Calculated properties

* intermetallic BaAuZn2Pb (space group No. 107): DFT-PBEsol formation energy from the elements -0.38 eV atom⁻¹
* Nb4B2GeSe (space group No. 187), fixed Nb4B2SnSe cell: LAK electronic density of states near the Fermi level (within about 0.2 eV) 0.374 states/eV per atom
* hafnium niobium phosphide (HfNb2P) (space group No. 63), under biaxial strain of +4.5% in the (001) plane, other dimensions fixed: DFT-r2SCAN electronic density of states near the Fermi level (within about 0.2 eV) 0.399 states/eV per atom, total energy per atom referenced to zero strain 77.90 meV atom⁻¹, mean in-plane stress (negative in compression) 14.66 GPa
* V5RhIn2 (space group P-4m2), +4.5% shear strain between [100] and [001]: PBEsol+DMFT highest long-lived on-site d-electron moment in the paramagnetic (PM) phase 0.370 μB, highest instantaneous on-site magnetic moment of the d electrons 2.001 μB, quasiparticle mass enhancement 1.391